## Ge3Si3N8 (space group Pm, #6), Si_N^0 defect (site 8 of 8), 28-atom cell
DFT (LDA) results
average nearest-neighbor outward relaxation at the defect site: 0.173 Å
maximum host-atom displacement Δr_max: 0.373 Å

## Li3AlGa2S3Se3 (space group Cm, #8), (010) surface, 16.5 Å film
DFT (LDA) results
VBM depth below vacuum: 5.64 eV

## Si3C2Ge (space group I-4m2, #119), (100) surface, 8.1 Å film
DFT-r2SCAN results
remark: doubtful
work function Φ: 4.52 eV

## MnZnAl4Te8 (space group P1, #1), Li_i^0 defect, 28-atom cell
DFT-PBEsol results
maximum host-atom displacement Δr_max: 0.269 Å

## HfZrO4 (space group I-4m2, #119)
DFT-PBEsol results
average high-frequency dielectric constant: 4.308
n_∞ (orientational average): 2.075
n_e − n_o: -0.035

## ScAlN2 (space group C2/m, #12)
DFT-PBE results
smallest interatomic separation: 2.051 Å

## zinc blende ZnS (space group F-43m), neutral H interstitial, 32-atom cell
DFT (LDA) results
total magnetic moment per cell: 0.926 μB
highest spin magnetic moment among all atomic sites: 0.194 μB

## HfTiO4 (space group C2/m, #12), (100) surface, 15.1 Å film
rSCAN results
remark: doubtful: it includes the strain energy of another functional's geometry
surface energy per unit area: 1.16 J/m2

## Si2N2O (space group Cmc2_1, #36)
DFT (LDA) results
computed band gap: 5.13 eV

## La3YGe2I4 (space group Pm, #6)
PBE+D3(BJ) results
remark: doubtful: the gap is so narrow that the bands may be inverted
hole eff. mass (directional harmonic avg.): 0.709 m0

## SrCaF4 (space group P4/mmm, #123), (101) surface, 9.7 Å film
DFT-PBEsol results
EA: 1.33 eV

## MgZn2O3 (space group Imm2), (010) surface, 19.4 Å film
DFT-PBE results
VBM depth below vacuum: 6.25 eV